Calculated properties

| formula | theory | remark | hopping diffusion barrier in the easiest direction [eV] |
|---|---|---|---|
| a single Ru adatom on Cu(100) with a quarter monolayer of I | r2SCAN+rVV10 | not checked against measurements; the added element's arrangement is assumed | 0.663 |